According to DFT-r2SCAN, Pr₂Cu₂O₅ in No. 55 has a vibrational free energy (50 K) of 53 meV/atom, a vibrational free energy (100 K) of 51 meV/atom, a vibrational free energy (200 K) of 40 meV/atom, a vibrational free energy (298 K) of 19 meV/atom, a vibrational free energy (600 K) of -81 meV/atom and a vibrational free energy (1000 K) of -272 meV/atom. At the DFT-r2SCAN level, pyroxene-type BiGaO₃ shows an electronic permittivity of 4.77, a refractive index of 2.19, a birefringence of 0.123, a reflectance below the gap of 0.138, an electronic polarisability of 9.26 Å³ per formula unit and a highest polar longitudinal frequency of 727 cm-1. According to r2SCAN+rVV10, indium monoiodide in No. 63 has a nearest neighbours (In–I) of 3.21 Å. According to DFT-r2SCAN, CdGa₄As₄Se in No. 160 (at 600 K) has a frequency below which heat is carried (50%) of 67 cm-1 and a frequency below which heat is carried (90%) of 124 cm-1. According to r2SCAN+U, TiV₂O₆ in No. 8 (at 300 K) has a frequency below which heat is carried in 100 nm grains (50%) of 101 cm-1 and a frequency below which heat is carried in 100 nm grains (90%) of 298 cm-1. According to HSE06 + spin-orbit coupling, Sn3TeS8 in R-3m has a undoped conductivity over relaxation time (600 K) of 0.0011 ×10¹⁸ per Ω m s and a undoped conductivity over relaxation time (900 K) of 0.042 ×10¹⁸ per Ω m s. According to DFT-HSE06, conduction electrons in DyBi₂O₄I in No. 123 has a Seebeck coefficient at 600 K (doping 1e+18 per cm³) of -406 μV/K, a Seebeck coefficient at 600 K (doping 1e+19 per cm³) of -216 μV/K and a Seebeck coefficient at 600 K (doping 1e+20 per cm³) of -72 μV/K. At the DFT-r2SCAN level, Hf₄C₃N in No. 221 shows a volume of 12 Å³/atom.